[a mean-field microkinetic model on optB88-vdW//rev-vdW-DF2 (worse than guessing on published processes)] thermal atomic layer deposition of Mo on Mo(111) using Mo((CH3)3CN)2(N(CH3)2)2 followed by H2, doses: 10 Pa for 2 s then 100 Pa for 10 s, with 5 s purges (remark: this model missed its lab check; the model has no sink for the precursor's carbon, so any that stays limits growth; no growth of Mo, with solid C favoured; that may be false, as this functional puts deposition too far uphill; not yet steady): net per-cycle Mo growth at 200 °C = 0.0085 atoms/nm²
[RPBE] fcc Cu(111) / 7 atomic planes of N-terminated rock-salt TiN(111) / hcp Ru(0001) junction, films in order from the bottom, supercell of 13/9/12 surface cells, strained ≤ 2.5% to match, close-packed rows of each film at 14° then 30° to those of the film below (remark: the same calculation in r2SCAN missed its lab check; an idealized interface): interfacial work of adhesion between TiN and the underlying Cu = 0.96 J/m2, adhesion energy between the TiN and the upper Ru = 1.91 J/m2
[transition-state theory with Eckart tunneling on PW6B95-D3(BJ)//ωB97X-D3(BJ)] reaction of WCl5 with Si2H6 to form W(SiH3)Cl4 and SiH3Cl in the gas phase (remark: not checked against measurements; strong spin-orbit coupling is left out): log10(k_∞/cm³ molecule⁻¹ s⁻¹) at 100 °C = -28.4, log10(k_∞/cm³ molecule⁻¹ s⁻¹) at 200 °C = -25.5, log10(k_∞/cm³ molecule⁻¹ s⁻¹) at 300 °C = -23.5, log10(k_∞/cm³ molecule⁻¹ s⁻¹) at 400 °C = -22.2
[HSE06 on r2SCAN+rVV10 geometries] wurtzite Al0.75Sc0.25N containing 16.7 at.% lanthanum relative to total cations, (0001) film under -2% biaxial strain, one quasirandom Al28Sc12La8N48 supercell, lowest of the unconstrained polarization-reversal paths found, 48 f.u. reversed: calculated band-gap energy (at the transition state) = 3.35 eV
[r2SCAN+rVV10] Ir(111) with 1.0 F/nm² on the terrace, etch step *IrF3 + *F → IrF4(g) (the Ir is an adatom, and takes F from the terrace), lateral cell area of 1.02 nm² (remark: the open-shell product is less sure): ZPE correction to the reaction energy with products fully separated = 0.00 eV
[LAK on r2SCAN geometries] non-crystalline Ga2O3, O atom (bonded to 3 Ga; 3.78 Å from the defect) at an O vacancy holding one H (charge +1; as H on metal; the missing O was bonded to 3 Ga; nearest metals Ga at 1.8 Å, Ga at 2.0 Å, Ga at 2.3 Å, Ga at 3.1 Å and Ga at 3.2 Å) (remark: such values missed their lab check; a learned potential made the glass): ¹⁷O quadrupolar coupling constant C_Q = 5.94 MHz
[DFT-PBEsol] titanium mononitride (space group Fm-3m), A step (close-packed, with a square microfacet) on the N-ended (111) surface, single-height step on vicinal (112) with 6.9 Å wide terraces, no reconstruction, PBEsol lowest-energy edge at midpoint chemical potentials, minimum coordination number 3 at N, N-deficient by 0.33 atoms per repeat unit with respect to the bulk and terraces (remark: such dipoles came out smaller than the few measured ones): dipole moment per step-edge period μ_step (positive for a work function decrease) = 0.981 D
[PBE0-D3(BJ)/SMD//B3LYP-D4 with no outer waters] aqueous conversion of [Hg(NO3)(H2O)5]⁺ (octahedral, singlet, ligand bound by 1 O) to [Hg(NO3)(H2O)3]⁺ (trigonal bipyramidal, singlet, ligand bound by 2 O), balanced by liquid water; ligand, in any protonation state: nitrate (remark: not checked against measurements): standard Gibbs energy difference (products − reactants) at 25 °C = -2.1 kJ/mol